Calculated properties

OsSi (osmium monosilicide) in Pm-3m, no. 221, unsupported 0.42-nm-thick nanosheet with (110) faces, made, 2 atomic layers
functional: RPBE on rescaled r²SCAN geometries
remark: this method missed its lab check on elements' work functions
WF: 4.97 eV

otherwise clean (11-20)-oriented InN surface, reaction NH3(g) + CH3* → NH2* + CH4(g) (exchange with a surface group; the molecule's H atom bonds to the surface group's C atom, and the rest of the molecule stays on the surface) at a surface In atom, a neighbouring N bears H, 1.40 nm² cell
functional: r²SCAN+rVV10
remark: not checked against measurements
activation energy with respect to the adsorbed reactant: 1.70 eV
saddle-point energy relative to the separated reactants: 0.11 eV
activation energy of the reverse reaction starting from the adsorbed products: 0.49 eV

Hf-N bond-breaking reaction in wet etching of an oxidized hafnium nitride surface (modeled as the cluster HfF<sub>3</sub>-NH<sub>2</sub>) by aqueous HCl, 3 further explicit waters, etchant at 1 mol/L, its parts already together, a path on which the metal first binds the new group
functional: PBE0-D3(BJ)/SMD//B3LYP-D4
remark: this method missed its lab check; includes the metal's uptake of water; the metal may hold too few waters
Gibbs free energy of the reactant complex relative to the separated reactants at 25 °C: -163.2 kJ/mol
Gibbs free energy of the first transition state (Hf-Cl bond formation) relative to the separated reactants at 25 °C: -118.4 kJ/mol
ΔG(INT) relative to isolated reactants (bond unbroken, new metal-bound group other than H₂O, T = 25 °C): -162.5 kJ/mol
ΔG‡ of the second TS (Hf–N scission with H transfer, 25 °C) measured from the separated reactants: -112.9 kJ/mol
G<sub>rel</sub> of the product complex (25 °C, reference: infinitely separated reactants): -173.3 kJ/mol

gaseous NbCl4(NCO), name: tetrachloro(isocyanato)niobium
functional: binary-encounter-Bethe (BEB) theory on G0W0 levels//ωB97X-D3(BJ)
remark: not checked against measurements
σ<sub>max</sub> (total electron-impact ionization): 22.2 Å²
incident electron energy at maximum ionization cross section: 74 eV